Computed values

CaMg2MnSe4 in Fmmm was studied in DFT-HSE06, where its largest spin moment on one atom equals 4.496 μB.
Ga5Al3Se7S in P3m1 (at 0.5 GPa) was studied in DSH, where its computed smallest direct gap equals 2.235 eV.